Simulation summary

H2O* + F* → HF* + OH* over Ru(0001) at an F precoverage of 11.8 per nm², surface cell area 1.02 nm² by RPBE//rev-vdW-DF2 (remark: it binds differently on the clean surface) -> transition-state energy relative to that on the clean surface, both referenced to the gas phase 1.16 eV